DFT results

crystal	space group	functional	ΔH_f [eV atom⁻¹]
hexagonal V12P7	#174	r2SCAN	-0.9